compound; space group; system; method; remark; result
ZrRh2Pd intermetallic; P4/mmm, tetragonal; constrained to the TiRh2Pd lattice; LAK; -; "density of states within about 0.2 eV of the Fermi energy 0.876 states/eV per atom; Fermi-surface average of vF 4.008 10⁵ m/s"
Ca2BaSeO6; R-3, rhombohedral; (0001) in-plane biaxial strain of -1%; r²SCAN; -; "a-axis length 5.920 Å; c-axis length 13.87 Å; calculated density 4.643 g/cm^3; average nearest-neighbour interatomic distance 1.991 Å; shortest Se–X distance (X in the first shell) 1.812 Å; maximum distance from Se to its first-shell neighbors 1.812 Å"
BaCaS2 (barium calcium sulfide); P63/mmc, hexagonal; -; HSE; without LO-TO splitting; highest phonon wavenumber at q = 0 (without LO–TO splitting) 311 cm^-1
Sr2CaCu intermetallic; P4mm, tetragonal; -; SevenNet-0 (machine-learned potential); -; bulk modulus 21 GPa
NaSbTe2; R3m; -; GGA-PBEsol; -; lowest optical phonon frequency at Γ (imaginary shown as negative) 84.22 cm^-1
SnVS3Se; P3m1, trigonal; -; PBEsol+DMFT; -; "maximum dynamically screened moment of a d shell in the paramagnetic state 1.014 μ_B; maximum short-time (τ = 0) d-shell moment 1.984 μ_B; m*/m_band 1.958"
K2AgSb (potassium silver antimonide); Cmcm, orthorhombic; -; r²SCAN; -; "a-axis length 10.49 Å; lattice parameter b 8.334 Å; c-axis length 6.269 Å; calculated density 3.731 g/cm^3; average nearest-neighbour interatomic distance 3.141 Å; shortest Sb–X distance (X in the first shell) 2.702 Å"
Ga2AlN3 (gallium aluminum nitride); P63mc, hexagonal; -; r²SCAN; -; "a-axis length 3.157 Å; c-axis length 15.37 Å; calculated density 5.219 g/cm^3; average nearest-neighbour interatomic distance 1.917 Å"